First-principles data

Task: estimate the DFT-HSE06 result for a neutral vacant germanium site (Va$_{Ge}$) in BaGePd$_2$ [P6$_3$/mmc] (32-atom cell, μ$_i$ = μ$_i$(pure element)) (remark: doubtful: it includes the strain energy of another functional's geometry).
Answer: E$_f$ 2.30 eV

Task: estimate the optB88-vdW result for a neutral vacant platinum site (Va$_{Pt}$) (next to 6 Ag and 6 Pt) in Ag$_2$Pt$_3$ [R-3m] (Pt-rich case, periodic cell with 35 atoms) (remark: doubtful: it includes the strain energy of another functional's geometry).
Answer: E$_f$ 1.64 eV

Q: What does DFT (LDA) give for a neutral vacant arsenic site (Va$_{As}$) (site 2 of 2) in ordered Ga$_{0.5}$Al$_{0.5}$As$_{0.75}$Sb$_{0.25}$ [Cmm2] (32-atom cell, μ$_i$ = μ$_i$(pure element)) (remark: doubtful: it includes the strain energy of another functional's geometry)?
A: The E$_f$ is 3.47 eV.

Q: What does r2SCAN+rVV10 give for a neutral vacant carbon site (Va$_{C}$) in C$_2$Ca$_2$Ni [P-3m1] (30-atom cell, μ$_i$ = μ$_i$(pure element)) (remark: doubtful)?
A: The E$_f$ is 1.82 eV.

Q: What does DFT-PBEsol give for a neutral Cr vacancy in Cu4CrSe4 [I-42m] (36-atom cell, from the pure elements)?
A: The E$_f$ is 0.54 eV.

Q: What does BEEF-vdW give for neutral zinc on the platinum site (Zn$_{Pt}$) in Pt$_2$RhZn [Cmmm] (32-atom cell, μ$_i$ = μ$_i$(pure element)) (remark: doubtful: it includes the strain energy of another functional's geometry)?
A: The E$_f$ is -0.21 eV.

Q: What does DFT-PBEsol give for a neutral Al vacancy (site 3 of 3) in SrGa2Al6 [P4/mmm] (36-atom cell, from the pure elements) (remark: doubtful)?
A: The E$_f$ is 0.86 eV.

Q: What does PET-OMat-S (machine-learned potential) give for a neutral Fe vacancy (next to 1 Co and 11 Ni) in Fe4CoNi11 [C2/m] (48-atom cell, from the pure elements)?
A: The E$_f$ is 1.78 eV.

Q: What does SCAN+rVV10 give for a neutral P vacancy in KPO2F2 [Pnma] (24-atom cell, from the pure elements) (remark: doubtful: it includes the strain energy of another functional's geometry)?
A: The E$_f$ is 10.71 eV.

Task: estimate the PET-OMAD-S (machine-learned potential) result for a neutral vacant molybdenum site (Va$_{Mo}$) (site 2 of 3) in Mo$_3$SSe$_7$Ta [P3m1] (36-atom cell, μ$_i$ = μ$_i$(pure element)) (remark: doubtful: it includes the strain energy of another functional's geometry).
Answer: E$_f$ 5.02 eV

Q: What does DFT-PBEsol give for a neutral vacant rhodium site (Va$_{Rh}$) in Bi$_4$Rh [C2/m] (Rh-rich case, periodic cell with 30 atoms)?
A: The E$_f$ is 1.05 eV.

Q: What does PET-OMat-S+D3(BJ) (machine-learned potential) give for a neutral vacant zinc site (Va$_{Zn}$) (site 3 of 7) in ordered Mg$_{0.125}$Zn$_{0.875}$O [Cm] (32-atom cell, μ$_i$ = μ$_i$(pure element))?
A: The E$_f$ is 5.54 eV.

Q: What does PET-OMat-S (machine-learned potential) give for neutral molybdenum on the tellurium site (Mo$_{Te}$) in MoS$_3$TaTe [Imm2] (24-atom cell, μ$_i$ = μ$_i$(pure element)) (remark: doubtful: it includes the strain energy of another functional's geometry)?
A: The E$_f$ is 2.45 eV.

Task: estimate the DFT-HSE06 result for a neutral carbon interstitial defect (C$_{i}$) in Ca$_2$Ga$_7$Zn [P-4m2] (30-atom cell, μ$_i$ = μ$_i$(pure element)) (remark: doubtful: it includes the strain energy of another functional's geometry).
Answer: E$_f$ 3.04 eV

Q: What does DFT-PBEsol give for a neutral vacant hafnium site (Va$_{Hf}$) (site 1 of 2) in C$_2$CuGaHf$_4$ [P-6m2] (32-atom cell, μ$_i$ = μ$_i$(pure element))?
A: The E$_f$ is 5.54 eV.

Task: estimate the r2SCAN+rVV10 result for a neutral native magnesium interstitial (Mg$_{i}$) in Ge$_3$MgO$_8$Zn [Cm] (26-atom cell, μ$_i$ = μ$_i$(pure element)) (remark: doubtful: a reported test of magnetic order or of stability may not show what is said of it).
Answer: E$_f$ 0.73 eV

Task: estimate the DFT-HSE06 result for neutral arsenic on the phosphorus site (As$_{P}$) (site 2 of 4) in As$_2$GaIn$_5$P$_4$ [P3m1] (36-atom cell, μ$_i$ = μ$_i$(pure element)) (remark: doubtful: it includes the strain energy of another functional's geometry).
Answer: E$_f$ -0.05 eV

Q: What does DFT-r2SCAN give for a neutral vacant oxygen site (Va$_{O}$) in O$_6$Pt$_2$Sr [P-31m] (27-atom cell, μ$_i$ = μ$_i$(pure element))?
A: The E$_f$ is 1.90 eV.

Q: What does BEEF-vdW give for a neutral vacant aluminum site (Va$_{Al}$) (next to 4 Cu and 4 Ni) in Al$_4$CuNi$_3$ [Pmmm] (32-atom cell, μ$_i$ = μ$_i$(pure element)) (remark: doubtful: it includes the strain energy of another functional's geometry)?
A: The E$_f$ is 1.40 eV.

Task: estimate the DFT (LDA) result for a neutral vacant scandium site (Va$_{Sc}$) (next to 2 As, 1 Ge and 3 Te) in AsGeSc$_4$Te$_2$ [P2/m] (32-atom cell, μ$_i$ = μ$_i$(pure element)) (remark: doubtful: it includes the strain energy of another functional's geometry).
Answer: E$_f$ 3.16 eV

Task: estimate the mBEEF result for a neutral native boron interstitial (B$_{i}$) in As$_5$BGa$_4$ [I-4] (40-atom cell, μ$_i$ = μ$_i$(pure element)) (remark: doubtful: it includes the strain energy of another functional's geometry).
Answer: E$_f$ 3.31 eV

Task: estimate the DFT-r2SCAN result for neutral yttrium on the scandium site (Y$_{Sc}$) (site 1 of 3) in Cu$_4$Sc$_3$Y [P4/mmm] (32-atom cell, μ$_i$ = μ$_i$(pure element)).
Answer: E$_f$ 0.29 eV

Q: What does DFT-r2SCAN give for a neutral Cd-on-Al antisite in CuCdAlS3 [Cm] (36-atom cell, from the pure elements) (remark: doubtful: it includes the strain energy of another functional's geometry)?
A: The E$_f$ is 1.96 eV.

Task: estimate the optPBE-vdW result for a neutral vacant iron site (Va$_{Fe}$) (site 2 of 4) in Fe$_7$Ni [R-3m] (Fe-rich case, periodic cell with 32 atoms) (remark: doubtful: it includes the strain energy of another functional's geometry).
Answer: E$_f$ 1.51 eV

Task: estimate the DFT-PBEsol result for a neutral Mn-on-Au antisite in Mn2AuS4 [Fd-3m] (28-atom cell, from the pure elements).
Answer: E$_f$ -0.55 eV

Q: What does MACE-MPA-0 (machine-learned potential) give for a neutral vacant zirconium site (Va$_{Zr}$) in Co$_3$IrZr$_2$ [R-3m] (24-atom cell, μ$_i$ = μ$_i$(pure element))?
A: The E$_f$ is 2.33 eV.

Task: estimate the DFT-PBEsol result for a neutral carbon interstitial defect (C$_{i}$) in Cr$_2$Mo [P6$_3$/mmc] (Cr-rich case, periodic cell with 36 atoms).
Answer: E$_f$ 0.28 eV

Task: estimate the DFT-HSE06 result for a neutral Si vacancy (next to 3 Cu and 3 Ni) in Ca2Ni3CuSi2 [P3m1] (32-atom cell, from the pure elements) (remark: doubtful: it includes the strain energy of another functional's geometry).
Answer: E$_f$ 2.92 eV

Q: What does PET-OMAD-S (machine-learned potential) give for a neutral vacant phosphorus site (Va$_{P}$) in IrLa$_2$O$_2$P$_2$Ru [P-4m2] (32-atom cell, μ$_i$ = μ$_i$(pure element))?
A: The E$_f$ is 3.04 eV.

Task: estimate the MACE-MPA-0 (machine-learned potential) result for neutral cobalt on the aluminum site (Co$_{Al}$) in AlCo$_2$Mn [P4/mmm] (32-atom cell, μ$_i$ = μ$_i$(pure element)).
Answer: E$_f$ 1.72 eV

Q: What does SevenNet-l3i5 (machine-learned potential) give for a neutral vacant titanium site (Va$_{Ti}$) (site 2 of 3) in Co$_3$Ti$_7$ [P6$_3$mc] (Ti-rich case, periodic cell with 40 atoms)?
A: The E$_f$ is 2.09 eV.

Q: What does DFT-PBEsol give for a neutral Zr vacancy in ZrMn2B2 [I4/mmm] (25-atom cell, from the pure elements)?
A: The E$_f$ is 5.79 eV.